compound & symmetry & system & theory & result \\
\hline
ZrAsBr & - & atomically thin sheet, uniaxial ΔL/L$_0$ = +1.2% along the in-plane direction orthogonal to a shortest lattice vector & PBE0@PBE & calculated energy band gap 3.0 eV \\
NbTi3O8 & C222 & - & DFT (PBE) & net magnetization 0.0 μB per atom \\